Calculated properties

At the PET-OMat-S (machine-learned potential) level, Ta₂TiMo₉ in Immm shows a transverse speed of sound in a polycrystal of 2.822 km/s and an elastic Debye temperature of 372.9 K.
At the HISS level, Mn6InGaC2 in Fm-3m (+2% uniaxial strain along [001]) shows a calculated band gap of 0.00 eV.
According to HSEsol, ScPd₂Zn₃ in P6/mmm (remark: without LO-TO splitting) has a highest zone-center phonon frequency of 294 cm⁻¹.
At the LDA level, chalcopyrite CuGaS₂ in I4̄2d shows a highest zone-centre vibration of the computed cell of 372.4 cm⁻¹.